Simulation summary

KSe [P-62m], neutral K interstitial, 36-atom cell, K-rich by PET-OMat-S+D3(BJ) (machine-learned potential) -> formation energy -0.80 eV
Zn₃Se₂Te [C222], point defect V_Se (q = 0) (site 1 of 3), 24-atom supercell, elemental reference states by DFT-PBEsol -> formation energy 3.44 eV
(010) AuKSe surface [Cmcm], film 4.1 angstroms in thickness by DFT-PBEsol -> electron affinity 1.95 eV
TiCo8 [I4/mmm], neutral Co vacancy (next to 11 Co and 1 Ti), 27-atom cell by SOGGA (remark: doubtful) -> density of states within about 0.4 eV of the Fermi level 1.183 states/eV per atom, spin polarisation near the Fermi level -62.31 %, net spin moment of the cell 31.97 μB, largest spin moment on one atom 1.573 μB
Al₃V₂ [P4/m], point defect In_Al (next to 6 Al and 6 V), sublattice concentration 1/18 by DFT-PBEsol -> substitution energy 0.99 eV
(10-10) Ta₂C surface [P-31m], film 17.1 angstroms in thickness by PET-OMat-S (machine-learned potential) -> surface energy 3.12 J/m2
ordered Ta₁.₅Nb₀.₅CN [P3m1], point defect V_N (q = 0) (next to 1 Nb and 3 Ta), 32-site supercell by DFT (r2SCAN) -> density of states within about 0.4 eV of the Fermi level 0.445 states/eV per atom
ReMo₃WS₁₀ [Cm] by r2SCAN+D3(BJ) -> mean spacing of the layers 6.120 Å